[DFT (PBEsol)] pyrochlore La2Sn2O7, sodium dopant on a tin site, 1 in 8: net spin moment of the cell = 3 μB, largest spin moment on one atom = 0.319 μB
[hybrid DFT (HSE06)] ZrCd(100) (space group P4/nmm, #129), 9.2 Å film (remark: doubtful: it includes the strain energy of another functional's geometry): surface energy = 1.48 J/m2